Q: What does r²SCAN give for RbSnInF6 in No. 1 (remark: doubtful; without LO-TO splitting)?
A: The highest-frequency Γ mode without LO–TO splitting is 530 cm-1.